Simulation summary

* BaPdGe2 [Pmmn]: r²SCAN+rVV10 volumetric mass density 6.78 g/cm3, E_compound − E_competing phases 15 meV/atom, cohesive energy of the solid 4.37 eV/atom, DOS at the Fermi level 0.30 per eV per atom
* WMn₃O₆ [R3̄, rhombohedral]: r²SCAN+U (remark: without scattering by spins) a-axis lattice thermal conductivity κ_lat at 300 K (r2SCAN+U, phonon BTE) 2.15 W/m·K, κ_lat,b (300 K, BTE, r²SCAN+U) 2.15 W/m·K, c-axis lattice thermal conductivity at 300 K from the Boltzmann transport equation with r2SCAN+U 1.86 W/m·K, largest principal value of the r2SCAN+U BTE lattice thermal conductivity tensor at 300 K 2.15 W/m·K, r2SCAN+U BTE mean phonon thermal conductivity at 300 K neglecting phonon-isotope scattering 2.05 W/m·K
* GaZnAgTe₃ [C222₁, orthorhombic], (011) slab: r²SCAN+rVV10 specific surface energy 0.41 J m⁻²
* Y₂Se₅ [Cmcm, orthorhombic]: r²SCAN+rVV10 bulk modulus B0 62 GPa
* WLiNa₃O₅ [P1̄, triclinic]: DFT-r2SCAN LTC in the direction of easiest heat flow at 300 K from the phonon Boltzmann equation at the r2SCAN level 2.99 W/m·K
* brookite (TiO₂), gap: G0W0, wavelength: 589, thickness: 500: r²SCAN with independent particles and G0W0's gap, at long wavelengths zero-frequency IPA refractive index n(0) 2.35, long-wavelength birefringence in the independent-particle approximation 0.078; vs measured: refractive index 2.59 (brookite), size of the birefringence 0.117 (brookite, single crystal, at 589 nm, natural mineral, gamma minus alpha)
* CaGa4O7 [C2/c]: DFT-HSE06 lattice contribution to the thermal conductivity at 300 K, maximum over all directions (Boltzmann transport, HSE06) 11.00 W/m·K
* ScKTe₄ [P4/nbm, tetragonal]: DFT-r2SCAN bulk modulus B0 31 GPa
* Ta₂ZrN₄ [Cmcm, orthorhombic]: DFT-r2SCAN ΔHf -1.44 eV/atom
* YGd₃O₆ [R3̄, rhombohedral]: DFT-HSE06 computed smallest direct band-gap energy Eg,dir 5.52 eV, computed SOC-corrected band gap 5.51 eV
* Al2SiTe [I-42d]: Boltzmann equation in r²SCAN off-diagonal fraction κOD/κL at 300 K (BTE, r2SCAN) 0.67 %, r2SCAN Boltzmann-transport lattice thermal conductivity anisotropy (highest/lowest direction) at 300 K 1.09, lattice thermal conductivity along the least conductive direction at 300 K (r2SCAN) 14.8 W/m·K, mean ratio of phonon line width to phonon frequency at 300 K (DFT-BTE, r2SCAN) 0.67 %, directionally averaged lattice thermal conductivity κL at 300 K from the r2SCAN phonon BTE 15.74 W/m·K
* CoY₂Si₂ [C2/m, monoclinic]: r²SCAN, from the Fermi surface mean free-carrier plasma frequency ωpl 2.20 eV